Computed values

compound  system  method  remark  result
acetylacetone (enol) adsorbed on bare monoclinic HfO2(-111)  associative (non-dissociative) adsorption at 0.76 nm⁻²  ωB97M-V//r2SCAN+rVV10  at best metastable, as a reacted form is lower in r2SCAN+rVV10  adsorption energy (negative if bound) -2.46 eV
(3-aminopropyl)triethoxysilane adsorbed on hydroxylated anatase TiO2(001), with 4.7 terminal OH per nm²  associative (non-dissociative) adsorption at 0.78 nm⁻²  ωB97M-V//r2SCAN+rVV10  not checked against measurements; the real surface's reconstruction is left out  adsorption energy (negative if bound) -1.91 eV
SiF4 on the fully Si–CH3 terminated Si(111) surface  associative (non-dissociative) adsorption at 0.87 nm⁻²  rev-vdW-DF2//r2SCAN+rVV10  not checked against measurements  adsorption energy (negative if bound) -0.16 eV
Zr(NEtMe)4 adsorbed on bare monoclinic ZrO2(-111)  coverage 0.75 per nm², intact  rev-vdW-DF2//r2SCAN+rVV10  not checked against measurements  adsorption energy (negative if bound) -2.97 eV
HI adsorbed on Si-terminated CoSi2(111)  -  RPBE//rev-vdW-DF2  the same calculation in rev-vdW-DF2 missed its lab check; some starts fell apart, so it may be short-lived  adsorption energy (negative if bound) 0.06 eV
2-dimethylaminoethanol adsorbed on α-cristobalite SiO2(101) with 4.9 single silanols per nm²  coverage 0.61 per nm², intact  ωB97M-V//r2SCAN+rVV10  the same calculation in r2SCAN+rVV10 missed its lab check  adsorption energy (negative if bound) -1.10 eV
HBr adsorbate on 4H-SiC(0001) with a complete Si–OH termination layer  associative (non-dissociative) adsorption at 1.02 nm⁻²  RPBE-D3//r2SCAN+rVV10  not checked against measurements; an idealized termination  adsorption energy (negative if bound) -0.28 eV
HfCl4 adsorbed on a bare NiSi(010) slab, Pnma convention with the shortest lattice constant along b  associative (non-dissociative) adsorption at 0.89 nm⁻²  rev-vdW-DF2  not checked against measurements; may include a relaxation of the slab itself; the thin slab distorts; the surface is metastable, as it has a lower form  adsorption energy (negative if bound) -1.69 eV
HCl on the clean TiN(111) surface, Ti-terminated  associative (non-dissociative) adsorption at 1.08 nm⁻²  vdW-DF2  the same calculation in r2SCAN+rVV10 missed its lab check; at best metastable, as a reacted form is lower in r2SCAN+rVV10  adsorption energy (negative if bound) -0.24 eV
iPrOH adsorbed on bare Mo(110)  associative (non-dissociative) adsorption at 0.89 nm⁻²  rev-vdW-DF2  the same calculation in r2SCAN+rVV10 missed its lab check  adsorption energy (negative if bound) -1.03 eV
SiBr4/β-Si3N4(0001) with 6.0 NH2 and 6.0 NH per nm²  associative (non-dissociative) adsorption at 0.67 nm⁻²  RPBE-D3//r2SCAN+rVV10  not checked against measurements  adsorption energy (negative if bound) -0.46 eV
MeOH adsorbed on diamond(100)-(2×1), with one H on each dimer atom  associative (non-dissociative) adsorption at 0.99 nm⁻²  rev-vdW-DF2//r2SCAN+rVV10  not checked against measurements  adsorption energy (negative if bound) -0.17 eV
CH3NCH2 adsorbed on Si-terminated PtSi(011) (axes b < a < c)  -  optB88-vdW//rev-vdW-DF2  the same calculation in rev-vdW-DF2 missed its lab check  adsorption energy (negative if bound) -1.97 eV; formation energy (against CH4(g), NH3(g) and H2(g)) 1.08 eV
H2O adsorbed on Sc/Si-terminated ScSi(010) (axes c < a < b)  -  r2SCAN+rVV10//rev-vdW-DF2  the same calculation in rev-vdW-DF2 missed its lab check  adsorption energy (negative if bound) -0.93 eV
CO2 on an unpassivated Ge(100) wafer surface, p(2×2) with buckled dimers  associative (non-dissociative) adsorption at 0.78 nm⁻²  HSE06-D3//r2SCAN+rVV10  the same calculation in r2SCAN+rVV10 missed its lab check  adsorption energy (negative if bound) -0.30 eV
SiH3OC(CH3)(CHC(CH3)(O)) on the (111) surface of platinum  -  r2SCAN+rVV10//rev-vdW-DF2  the same calculation in rev-vdW-DF2 missed its lab check; a lower, chelated state may have been missed  adsorption energy (negative if bound) -1.61 eV; formation energy (against CH4(g), H2O(g), SiH4(g) and H2(g)) 4.22 eV
CH3 adsorbed on a (111) iridium surface already carrying 1.9 ethylcyclopentadienyl ligands per square nanometer  in-plane cell area 1.61 nm²  rev-vdW-DF2  this method missed its lab check on clean surfaces  adsorption energy (negative if bound) -2.12 eV
Al(CH3CH(CH2)CH3)2(CH2CHCH2) adsorbed on Al/Ni-terminated NiAl(110)  -  r2SCAN+rVV10//rev-vdW-DF2  the same calculation in rev-vdW-DF2 missed its lab check; some starts fell apart, so it may be short-lived  adsorption energy (negative if bound) -1.83 eV; formation energy (against Al(s), CH4(g) and H2(g)) 7.61 eV
MeCHO adsorbed on bare Cu(111)  associative (non-dissociative) adsorption at 1.14 nm⁻²  vdW-DF2  the same calculation in r2SCAN+rVV10 missed its lab check  adsorption energy (negative if bound) -0.29 eV
hexafluoroacetylacetone (enol) adsorbed on bare Rh(111)  associative (non-dissociative) adsorption at 1.01 nm⁻²  r2SCAN+rVV10  this method missed its lab check  adsorption energy (negative if bound) -2.51 eV
SiCl4/C54-TiSi2(131) (Si/Ti-terminated, axis convention a < b < c)  -  r2SCAN+rVV10//rev-vdW-DF2  the same calculation in rev-vdW-DF2 missed its lab check  adsorption energy (negative if bound) -0.83 eV; formation energy (against HCl(g), SiH4(g) and H2(g)) -4.15 eV
thiophene adsorbed on a free monolayer of MoS2  associative (non-dissociative) adsorption at 0.72 nm⁻²  ωB97M-V//r2SCAN+rVV10  not checked against measurements  adsorption energy (negative if bound) -0.56 eV
CH2NH adsorbed on Ti5Si3(0001) exposing both Si and Ti atoms  -  rev-vdW-DF2  this method missed its lab check; the program warned about an electronic state  adsorption energy (negative if bound) -2.83 eV; formation energy (against CH4(g), NH3(g) and H2(g)) -0.42 eV
atomic Cl adsorbed on Co/Si-terminated CoSi(100) precovered with 8.5 Cl per nm²  in-plane cell area 1.17 nm²  r2SCAN+rVV10//rev-vdW-DF2  the same calculation in rev-vdW-DF2 missed its lab check on clean surfaces; the surface itself rearranges; the layer rearranges into a higher form than its reference, and a lower one may exist; the slab's lower magnetic state isn't used  adsorption energy (negative if bound) -1.99 eV; change in adsorption energy from the clean surface (positive if weaker) 1.56 eV